DFT results

Ga2VBr2Cl6 [P-3, #147] was studied in r2SCAN+U+rVV10 shifted to the HSE06 gap, where its refractive index perpendicular to the c axis at 589 nm equals 1.71 and its refractive index nc at 589 nm equals 1.76.
Aurivillius-phase Bi2NbO5F [Pca21, #29] was studied in r2SCAN shifted to the HSE06 gap, where its refractive index for 589 nm light polarised parallel to the a-axis equals 2.40, its refractive index along the b axis at 589 nm equals 2.26 and its refractive index nc at 589 nm equals 2.38.